First-principles data

* spinel MgSc<sub>2</sub>Te<sub>4</sub>, (311) slab: r2SCAN+rVV10 surface energy 0.64 J/m²
* orthorhombic barium aluminum oxide (BaAl<sub>2</sub>O<sub>4</sub>) (P2<sub>1</sub>2<sub>1</sub>2<sub>1</sub>), (120) slab: DFT (r2SCAN) surface energy 1.46 J/m²
* tetragonal SrMg<sub>24</sub>Zn<sub>4</sub>Ni<sub>3</sub>O<sub>32</sub> (I4/mmm), (100) slab: r2SCAN+U surface energy 1.47 J/m²
* SnSe3 (Cmcm), (131) surface: r2SCAN+rVV10 (remark: perhaps lowered by a distortion) surface energy 0.20 J/m²
* rhombohedral Sc<sub>2</sub>AsSe (R-3m), (10-14) slab: DFT (r2SCAN) surface energy 0.63 J/m²
* Mo2C (Pbcn), (102) surface: DFT (r2SCAN) surface energy 2.74 J/m²
* orthorhombic cesium samarium zinc telluride (CsSmZnTe<sub>3</sub>) (Cmcm), (010) slab: r2SCAN+rVV10 surface energy 0.30 J/m²
* cubic Nb<sub>6</sub>IrAu intermetallic (Pm-3), (111) slab: DFT (r2SCAN) surface energy 2.62 J/m²
* orthorhombic ordered Sr<sub>0.5</sub>Ca<sub>0.5</sub>CO<sub>3</sub> (Pmc2<sub>1</sub>), (102) slab: DFT (r2SCAN) (remark: may be polar) surface energy 0.69 J/m²
* CaCu9Sn4 (I4/mcm), (101) surface: DFT (r2SCAN) surface energy 1.08 J/m²
* orthorhombic sodium copper oxide (Na<sub>2</sub>CuO<sub>2</sub>) (Immm), (011) slab: DFT (r2SCAN) surface energy 0.60 J/m²
* hexagonal sodium molybdenum telluride (NaMo<sub>3</sub>Te<sub>3</sub>) (P6<sub>3</sub>/m), (10-10) slab: r2SCAN+rVV10 surface energy 0.27 J/m²
* W2Mo3 (I4/mmm), (001) surface: DFT (r2SCAN) surface energy 3.54 J/m²
* monoclinic zirconium cobalt arsenide (Zr<sub>2</sub>CoAs) (P2<sub>1</sub>/m), (20-1) slab: DFT (r2SCAN) surface energy 1.64 J/m²
* orthorhombic CaMgAg intermetallic (Pnma), (100) slab: r2SCAN+rVV10 surface energy 0.94 J/m²
* monoclinic lutetium magnesium telluride (Lu<sub>2</sub>MgTe<sub>4</sub>) (P2/m), (001) slab: r2SCAN+rVV10 surface energy 0.41 J/m²
* rocksalt LuBi (Fm-3m), (100) slab: r2SCAN+rVV10 surface energy 0.71 J/m²
* rhombohedral silver osmium tantalum oxide (Ag<sub>16</sub>OsTa<sub>15</sub>O<sub>48</sub>) (R-3), (11-20) slab: DFT (r2SCAN) surface energy 1.26 J/m²
* Mn5Ga2Si (I4/mmm), (112) surface: DFT (r2SCAN) surface energy 1.58 J/m²
* rhombohedral ScNbNi<sub>2</sub>Sn<sub>2</sub> intermetallic (R3m), (11-20) slab, no spin: DFT (r2SCAN) surface energy 1.95 J/m²
* tetragonal calcium tantalum oxide (Ca<sub>3</sub>Ta<sub>2</sub>O<sub>8</sub>) (I4<sub>1</sub>/a), (100) slab: DFT (r2SCAN) surface energy 0.92 J/m²
* hexagonal Al<sub>3</sub>BC (P6<sub>3</sub>/mmc), (0001) slab: DFT (r2SCAN) (remark: may be polar) surface energy 1.81 J/m²
* chalcopyrite LiAlTe<sub>2</sub>, (101) slab: r2SCAN+rVV10 surface energy 0.50 J/m²
* Ti2VO4 (C2/m), (001) surface: r2SCAN+U surface energy 1.13 J/m²
* tetragonal ScIn intermetallic (P4/mmm), (100) slab: r2SCAN+rVV10 surface energy 1.48 J/m²
* tetragonal ZrPd<sub>2</sub> intermetallic (I4/mmm), (112) slab: DFT (r2SCAN) surface energy 1.73 J/m²
* AgInAl4Se8 (F-43m), (110) surface: DFT (r2SCAN) surface energy 0.51 J/m²
* tetragonal strontium lanthanum selenide (SrLa<sub>2</sub>Se<sub>4</sub>) (I-42d), (100) slab: r2SCAN+rVV10 surface energy 0.79 J/m²
* tetragonal NaNi<sub>4</sub>Zn<sub>8</sub> intermetallic (I4/mmm), (100) slab, no spin: DFT (r2SCAN) surface energy 1.23 J/m²
* hexagonal close-packed Al, (10-11) slab: DFT (r2SCAN) surface energy 0.94 J/m² [experiment: Al (Fm-3m): mean surface energy 1.14 J/m² (in ultra high vacuum or helium)]
* monoclinic CeCoAl intermetallic (C2/m), (31-1) slab, no spin: DFT (r2SCAN) surface energy 1.26 J/m²
* HgIn4Te3 (P2/c), (121) surface: r2SCAN+rVV10 surface energy 0.34 J/m²